DFT results

## W2SSe3 [#31], -2.25% (001) biaxial strain, out-of-plane dimension fixed
GFN1-xTB (tight binding) results
remark: doubtful
CBM effective mass: 0.46 m_e

## Pb2HfTiO6 [#107], at 5 GPa
r2SCAN meta-GGA results
remark: doubtful
CBM effective mass: 0.91 m_e

## ScInO3 [#8]
optB88-vdW results
CBM effective mass: 0.34 m_e

## InAlSb2 [#115], uniaxially strained by +2.4% along [001], zero transverse strain
r2SCAN meta-GGA results
CBM effective mass: 0.05 m_e